{"compound": "trigonal BiCoTlCl6 (11-20)", "space_group": "#149", "system": "13.4 Å film", "method": "r2SCAN meta-GGA", "magnetic moment [μB/atom]": 0.33}
{"compound": "GaTi2N", "system": "(11-20) slab, about 9 Å thick (on the ordered crystal's own axes), with Fe for the outermost Ti", "method": "r2SCAN meta-GGA", "magnetic moment [μB/atom]": 0.37}